With hybrid DFT (HSE06), we obtain for YAgTe2 (space group P2_12_12_1) an enthalpy of formation of -1.13 eV/atom.